Computed values

formula  space group  functional  result
CaScPt  Pnma  r2SCAN  reflectivity at 450 nm 32 %; reflectivity at 550 nm 49 %; reflectivity at 633 nm 53 %; reflectivity at 650 nm 55 %
Ti4Bi2P  I4/mcm  r2SCAN  average QTAIM charge of Ti 1.04 e; average QTAIM charge of Bi -1.17 e; average QTAIM charge of P -1.82 e
La21Fe8Sn7C12  Fm-3m  r2SCAN  La 5d orbital occupancy per atom 2.0; centroid of the occupied La 5d PDOS (E_F = 0) -1.97 eV; La 4f orbital occupancy per atom 0.1; centroid of the occupied La 4f PDOS (E_F = 0) -1.54 eV; Fe 3d orbital occupancy per atom 6.6; centroid of the occupied Fe 3d PDOS (E_F = 0) -2.64 eV
NpKCsO4  I4mm  r2SCAN  net magnetic moment μ 0.00 μ_B/atom
In2LiBr3  Pnma  r²SCAN+rVV10  NN Li–Br separation 2.50 Å; NN In–Br separation 3.16 Å
Y3EuSe4  Pmmm  r2SCAN  NN Y–Se separation 2.86 Å; NN Eu–Se separation 2.92 Å
Cr4RuPd  F-43m  r2SCAN  imaginary dielectric function ε_2 (interband only) at 0.5 eV 119; imaginary dielectric function ε_2 (interband only) at 0.75 eV 120; imaginary dielectric function ε_2 (interband only) at 1 eV 78; imaginary dielectric function ε_2 (interband only) at 1.25 eV 39; imaginary dielectric function ε_2 (interband only) at 1.5 eV 44; imaginary dielectric function ε_2 (interband only) at 2 eV 48
GaZnSb2  I-42d  r²SCAN+rVV10  volume-normalized absorption cross section of a small nanosphere in water (400–700 nm) 11 μm²/μm³; volume-normalized absorption cross section of a small nanosphere in water (700–1350 nm) 19 μm²/μm³
Zn7IrSr2  P-4m2  r2SCAN  volumetric mass density 7.04 g cm⁻³
Mn3V2Ge2  R3m  r2SCAN  DOS(E_F) 0.60 per eV per atom
Hg2Na3  P4_2/mnm  r2SCAN  spectral position of the reflectivity minimum 400 nm; reflectance at the dip 28 %
ScRh2Pt  P4/mmm  r2SCAN  DOS(E_F) 0.79 per eV per atom